the reaction CF3C(O)O* → CF3* + CO2* on Rh(111) was studied in r2SCAN+rVV10//rev-vdW-DF2 (remark: not checked against measurements; the slab's lower magnetic state isn't used), where its ΔE_rxn (species adsorbed separately) equals 0.22 eV. Within r2SCAN, an In atom (bonded to 6 O; 3.49 Å from the defect) at an O vacancy (charge 0; the missing O was bonded to 3 In; nearest metals In at 1.6 Å, In at 2.0 Å, In at 2.2 Å, Ga at 3.0 Å and Zn at 3.2 Å) in a-InGaZnO (In:Ga:Zn = 4:2:3) (remark: such values missed their lab check, which had only other elements; a learned potential made the glass) is found to have a ¹¹⁵In quadrupolar coupling constant C_Q of -208 MHz and an EFG tensor asymmetry of 0.14.